DFT results

ZnF2(110) surface, ligand transfer F* + Al(CH3)3 → CH3* + AlF(CH3)2, which hands CH3 to a top Zn atom (originally bonded to 5 F), 1.65 nm² cell by r2SCAN+rVV10 -> length of the new C-Zn bond in the product 1.95 Å